Simulation summary

zinc-blende gallium(III) arsenide in F-43m, substitutional silver impurity at the gallium site (Ag_{Ga}), charge -2, atom: Ga with 4 As at 2.40 to 2.47 Å, 4.0 Å from the defect | r2SCAN ΔSCF (remark: such values missed their lab check, which had only other elements; one k-point can split like atoms by about 0.3 eV) | core-level Ga 2p binding-energy shift (relative to the perfect crystal) -0.56 eV | initial-state part of the Ga 2p shift (relative to the perfect crystal) -0.55 eV | final-state (screening) part of the Ga 2p shift (relative to the perfect crystal) -0.01 eV
a single Ti adatom at a B step (with a triangular microfacet) of Hf(0001) | PBEsol (remark: the same calculation in r2SCAN+rVV10 missed its lab check on barriers; functionals disagree on its spin) | hopping barrier along the step's foot 0.023 eV | barrier for descending the step by a hop, from its upper edge 1.196 eV | barrier for descending the step by exchange, from its upper edge 0.183 eV